Simulation summary

With ωB97M-V//r2SCAN+rVV10, we obtain for the reaction ZrBr2* + 2 F* → Zr vacancy + ZrF2Br2(g) at a top Zr atom (originally bonded to 6 F) on amorphous form of ZrF4 (lateral cell area of 1.39 nm²) (remark: not checked against measurements; one site of one small amorphous model) a ΔE_des of the etch product of 2.44 eV.
Calculations on the reaction Al(PEt3)* + 3 F* → AlF3(PEt3)(g) at the added Al atom (originally bonded to 5 F) on α-AlF3(01-12) with one extra AlF3 formula unit (lateral cell area of 1.92 nm²) with HSE06-D3(BJ)//r2SCAN+rVV10 (remark: not checked against measurements; a state may be metastable) yield a ΔE_des of the etch product of 2.60 eV.
Calculations on the reaction Co(HCOO)* + Cl* → CoCl(HCOO)(g) at the added Co atom (originally bonded to 4 Cl) on CoCl2(10-14) with one added CoCl2 unit (1.49 nm² cell) with rev-vdW-DF2//r2SCAN+rVV10 (remark: not checked against measurements; its electronic state is in doubt) yield a ΔE_des of the etch product of 1.71 eV.
Calculations on the reaction Pd(NMe2)* + Cl* → Pd vacancy + PdCl(NMe2)(g) at a top Pd atom (originally bonded to 4 Cl) on α-PdCl2(110) (1.55 nm² cell) with r2SCAN+rVV10 (remark: not checked against measurements; another spin state is close in energy) yield a ΔE_des of the etch product of 5.44 eV.
Calculations on the reaction Ga(CF3COO)2* + F* → Ga vacancy + GaF(CF3COO)2(g) at a top Ga atom (originally bonded to 5 F) on 5-coordinated surface site of GaF3 (01-12) (lateral cell area of 2.01 nm²) with ωB97M-V//r2SCAN+rVV10 (remark: not checked against measurements; a state may be metastable) yield a ΔE_des of the etch product of 5.44 eV.